DFT results

We ran DFT-r2SCAN on the C54 TiSi2(001) / 4 atomic planes of bcc Ta(110) / C54 TiSi2(001) junction (layer sequence from the bottom, lattice-matched with 4:10:4 surface cells, maximum strain of 1.2%, close-packed rows rotated 4° and 4°, each relative to the crystal below, lattice parameters a < b < c) (remark: an idealized interface) and found that its net Q_Bader/A of the bottom TiSi2 is -2.3 e/nm², its net areal charge of the Ta from Bader (QTAIM) partitioning is 4.7 e/nm² and its net areal Bader charge of the upper TiSi2 layer is -2.3 e/nm². When the C54 TiSi2(001) / 4 atomic planes of bcc W(110) / C54 TiSi2(001) junction (listed from the bottom up, matched at 4:11:4 surface cells, strained by up to 2.2%, each crystal's close-packed rows turned from the last one's by 13° then 13°, with a the shortest axis and c the longest) is calculated with DFT-r2SCAN (remark: an idealized interface), the net Q_Bader/A of the bottom TiSi2 is 0.1 e/nm², the net areal charge of the W from Bader (QTAIM) partitioning is -0.2 e/nm² and the net areal Bader charge of the upper TiSi2 layer is 0.1 e/nm². We ran DFT-r2SCAN on the Ti-terminated C49 TiSi2(010) / 4 atomic planes of hcp Ru(0001) / Ti-terminated C49 TiSi2(010) junction (layers given from bottom to top, coincidence supercell of 6:12:6 surface cells, strain ≤ 2.4%, close-packed directions rotated by 13° then 13° from one crystal to the next) (remark: an idealized interface) and found that its net Q_Bader/A of the bottom TiSi2 is 3.9 e/nm², its net areal charge of the Ru from Bader (QTAIM) partitioning is -7.8 e/nm² and its net areal Bader charge of the upper TiSi2 layer is 3.9 e/nm². We ran DFT-r2SCAN on the C54 TiSi2(001) / about 10 Å of melt-quenched TaN / C54 TiSi2(001) junction (the lowest in energy of 3 small samples, listed from the bottom up, close-packed rows parallel, with a the shortest axis and c the longest) (remark: a learned potential made the glass) and found that its net Q_Bader/A of the bottom TiSi2 is -0.6 e/nm², its electrons lost per unit area by the TaN (Bader analysis, negative if gained) is 1.7 e/nm² and its net areal Bader charge of the upper TiSi2 layer is -1.1 e/nm². When the C54 TiSi2(001) / one sheet of graphene / C54 TiSi2(001) junction (listed from the bottom up, matched at 1:4:1 surface cells, strained by up to 1.8%, each crystal's close-packed rows turned from the last one's by 29° then 29°, with a the shortest axis and c the longest, taking the sheet's zigzag rows) is calculated with r²SCAN+rVV10 (remark: an idealized interface), the net Q_Bader/A of the bottom TiSi2 is 1.0 e/nm², the net Bader charge per area of the graphene is -2.1 e/nm² and the net areal Bader charge of the upper TiSi2 layer is 1.0 e/nm².